tetragonal Ag4SiP8 (I4_1/a) by r2SCAN → electron density of states mass 0.55 m_e, effective density of conduction states at 300 K 1e+19 per cm³, distance to the next conduction band 0.37 eV, hole mass 0.79 m_e, hole density of states mass 3.5 m_e, effective density of valence states at 300 K 1.6e+20 per cm³
trigonal Cu3CsO2 (P-3m1) by r2SCAN → quadrupole coupling size (Cu) 39.0 MHz, highest NQR line (Cu) 19.5 MHz, field gradient Vzz (O) 0.86 ×10²¹ V/m², field gradient's asymmetry (O) 0.00, quadrupole coupling size (O) 0.532 MHz, highest NQR line (O) 0.160 MHz